[rev-vdW-DF2] bilayer of boron phosphide on MoSSe (Se-Mo-S from the bottom) in AbA Bc stacking, stacking notation starts at the bottom, capitals mark anions, common in-plane lattice imposed on the layers (remark: not checked against measurements): vacuum-aligned VBM (upper-side vacuum) = -5.341 eV, CB edge position vs. top vacuum level = -4.510 eV
[r²SCAN+rVV10] WSe2 monolayer on a polar CuBiP2Se6 monolayer, 1×1 polar layer strained to the 2×2 WSe2 lattice, with its polarization and copper side toward the overlayer (remark: not checked against measurements): E_VBM − E_vac,above at K in the folded supercell BZ = -5.348 eV, share of the VBM partial charge density in layer 1 from the bottom = 0.00 %, share of the VBM partial charge density in layer 2 from the bottom = 100 %, vacuum-aligned CBM (top-surface vacuum, supercell Γ) = -4.010 eV, layer 1 character of the conduction-band minimum (bottom layer = 1) = 96 %, layer 2 character of the conduction-band minimum (bottom layer = 1) = 4 %
[rev-vdW-DF2] antiparallel bilayer of H-WTe2 on PtS2 in AbC BaB stacking, stacking notation starts at the bottom, capitals mark anions, common in-plane lattice imposed on the layers (remark: not checked against measurements): vacuum-aligned VBM (upper-side vacuum) = -4.920 eV, CB edge position vs. top vacuum level = -4.494 eV
[r²SCAN+rVV10] 2L MoSSe (SeMoS–SMoSe, AbA BcB stacking), biaxial strain of -2%, stacking sequence read from the bottom up, capital letters denote anions (remark: not checked against measurements): E_VBM(Γ) − E_vac (top side) = -5.027 eV, share of the VBM partial charge density in layer 1 from the bottom = 48 %, share of the VBM partial charge density in layer 2 from the bottom = 52 %, CBM at 0.53 of Γ→K vs. vacuum (top surface) = -3.802 eV, layer 1 character of the conduction-band minimum (bottom layer = 1) = 61 %, layer 2 character of the conduction-band minimum (bottom layer = 1) = 39 %
[HSE06 on r²SCAN+rVV10 geometries] 2D SnGeS2 (SnS prototype), top Ge+S, bottom Sn+S, structural relaxation initialized in a polar state (remark: not checked against measurements): E_VBM(Γ) − E_vac (top side) = -5.598 eV, conduction band minimum at Y relative to the top vacuum level = -3.562 eV
[DFT-LDA] parallel bilayer of ZnBr2 in the CdI2 structure on ZrS2, stacking AbC–BcA, stacking notation starts at the bottom, capitals mark anions, common in-plane lattice imposed on the layers (remark: not checked against measurements): vacuum-aligned VBM (upper-side vacuum) = -6.462 eV, CB edge position vs. top vacuum level = -5.470 eV
[PBEsol with spin-orbit coupling] an α-In2Se3-type monolayer of GaInSSe2 (Se-Ga-S-In-Se from the bottom), relaxed from a polar start, fourfold metal below and sixfold above (remark: not checked against measurements): E_VBM(Γ) − E_vac (top side) = -5.980 eV, zone-center conduction-band minimum (CBM) measured from the upper-surface vacuum level = -5.626 eV
[optB86b-vdW] 6-layer stack of BN in Ab Bc Ab Bc Ca Ab stacking, bottom-up stacking notation, uppercase anions (remark: not checked against measurements): vacuum-aligned VBM (upper-side vacuum) = -5.576 eV, CB edge position vs. top vacuum level = -1.548 eV
[r²SCAN+rVV10] SnSSe on HfSe2 with the Se plane at the interface (Se-Sn-S upward), AbC BcA stacking, stacking notation starts at the bottom, capitals mark anions, common in-plane lattice imposed on the layers (remark: not checked against measurements): E_VBM(Γ) − E_vac (top side) = -6.245 eV, share of the VBM partial charge density in layer 1 from the bottom = 99 %, share of the VBM partial charge density in layer 2 from the bottom = 1 %, conduction band minimum at M relative to the top vacuum level = -5.494 eV, layer 1 character of the conduction-band minimum (bottom layer = 1) = 40 %, layer 2 character of the conduction-band minimum (bottom layer = 1) = 60 %
[HSE06 on r²SCAN+rVV10 geometries] AbA-BcB-AbA-BcB-CaC-BcB-stacked 6L WSe2, bottom-up stacking notation, uppercase anions (remark: not checked against measurements): E_VBM(Γ) − E_vac (top side) = -5.225 eV, share of the VBM partial charge density in layer 1 from the bottom = 1 %, share of the VBM partial charge density in layer 2 from the bottom = 8 %, share of the VBM partial charge density in layer 3 from the bottom = 18 %, share of the VBM partial charge density in layer 4 from the bottom = 33 %, share of the VBM partial charge density in layer 5 from the bottom = 32 %
[HSE06 on r²SCAN+rVV10 geometries] bilayer of GaSe-type GaInS2 (S-In-Ga-S from the bottom) on GaSe-type GaInS2 (S-Ga-In-S from the bottom) in AbbA BccB stacking, bottom-up stacking notation, uppercase anions (remark: not checked against measurements): E_VBM − E_vac (top-side vacuum, k at 0.21 of Γ→K) = -6.408 eV, share of the VBM partial charge density in layer 1 from the bottom = 50 %, share of the VBM partial charge density in layer 2 from the bottom = 50 %, zone-center conduction-band minimum (CBM) measured from the upper-surface vacuum level = -3.927 eV, layer 1 character of the conduction-band minimum (bottom layer = 1) = 49 %, layer 2 character of the conduction-band minimum (bottom layer = 1) = 51 %
[r²SCAN+rVV10] a bilayer of GaSe-type GaInTe2 (Te-Ga-In-Te from the bottom) in AbbA CbbC stacking, sites lettered from the bottom, anions in capitals (remark: not checked against measurements): E_VBM − E_vac (top-side vacuum, k at 0.12 of Γ→K) = -5.332 eV, share of the VBM partial charge density in layer 1 from the bottom = 42 %, share of the VBM partial charge density in layer 2 from the bottom = 58 %, conduction band minimum at M relative to the top vacuum level = -4.124 eV, layer 1 character of the conduction-band minimum (bottom layer = 1) = 76 %, layer 2 character of the conduction-band minimum (bottom layer = 1) = 24 %
[HSE06 on r²SCAN+rVV10 geometries] parallel bilayer of GaSe-type GaTe in AbbA BccB stacking, bottom-up stacking notation, uppercase anions (remark: not checked against measurements): E_VBM − E_vac (top-side vacuum, k at 0.12 of Γ→K) = -5.351 eV, share of the VBM partial charge density in layer 1 from the bottom = 48 %, share of the VBM partial charge density in layer 2 from the bottom = 52 %, conduction band minimum at M relative to the top vacuum level = -3.690 eV, layer 1 character of the conduction-band minimum (bottom layer = 1) = 66 %, layer 2 character of the conduction-band minimum (bottom layer = 1) = 34 %
[rev-vdW-DF2 with spin-orbit coupling] bilayer of α-In2Se3-type Al2Te3 (fourfold side up) on α-In2Se3-type Al2Te3 (fourfold side down) in AbBcA CaBbC stacking, bottom-up stacking notation, uppercase anions (remark: not checked against measurements): vacuum-aligned VBM (top-side vacuum, at fractional distance 0.26 from Γ to M) = -4.347 eV, share of the VBM partial charge density in layer 1 from the bottom = 50 %, share of the VBM partial charge density in layer 2 from the bottom = 50 %, conduction band minimum at M relative to the top vacuum level = -3.731 eV, layer 1 character of the conduction-band minimum (bottom layer = 1) = 50 %, layer 2 character of the conduction-band minimum (bottom layer = 1) = 50 %
[r²SCAN+rVV10] parallel bilayer of GaSe-type AlSe in AbbA BccB stacking, bottom-up stacking notation, uppercase anions (remark: not checked against measurements): E_VBM − E_vac (top-side vacuum, k at 0.21 of Γ→K) = -5.814 eV, share of the VBM partial charge density in layer 1 from the bottom = 50 %, share of the VBM partial charge density in layer 2 from the bottom = 50 %, conduction band minimum at M relative to the top vacuum level = -3.876 eV, layer 1 character of the conduction-band minimum (bottom layer = 1) = 44 %, layer 2 character of the conduction-band minimum (bottom layer = 1) = 56 %
[rev-vdW-DF2] heterobilayer of PtSSe over SnS2, stacked AbC BaC, with atomic planes S, Pt, Se from the bottom up in the upper layer, stacking notation starts at the bottom, capitals mark anions, common in-plane lattice imposed on the layers (remark: not checked against measurements): vacuum-aligned VBM (upper-side vacuum) = -5.581 eV, CB edge position vs. top vacuum level = -4.977 eV